Calculated properties

1. an O vacancy with added NH near the interface of amorphous Al2O3 on amorphous InGaZnO4, 1.5 Å into the amorphous InGaZnO4 from interface 1: HISS (remark: one site in one model; shallow levels aren't counted; the passivant doesn't stay bonded at the defect; includes a wider rearrangement of the stack) stable charge state at the VBM of amorphous InGaZnO4 4 e, stable charge state at the CBM of amorphous InGaZnO4 0.00 e
2. O vacancy decorated with NH near the interface of amorphous SiO2 on amorphous InGaZnO4, in the amorphous InGaZnO4, 0.8 Å away from interface 1: HSE06 (remark: one site in one model; shallow levels aren't counted; includes a wider rearrangement of the stack) stable charge state at the VBM of amorphous InGaZnO4 2 e, stable charge state at the CBM of amorphous InGaZnO4 0.00 e